r2SCAN with spin-orbit coupling gives half-Heusler HfPdSn (F-43m, cubic) a split-off energy of the valence edge in r2SCAN of 0.001 eV, a spin splitting at the valence edge in r2SCAN of 37 meV, a spin splitting at the conduction edge in r2SCAN of 0.000 meV, a Rashba coefficient of the conduction edge in r2SCAN of 0.06 eV Å and a share of the conduction edge's spins on one axis in r2SCAN of 50 %. PBE predicts that hexagonal Sm2Tl (P63/mmc, hexagonal) (remark: 4f moments left out) has a largest atomic moment of 0.26 μB, a magnetisation of 0.09 T, a size of the spin polarisation at Fermi level of 39 % and a lead of parallel spins over the best other order of 4 meV per magnetic atom.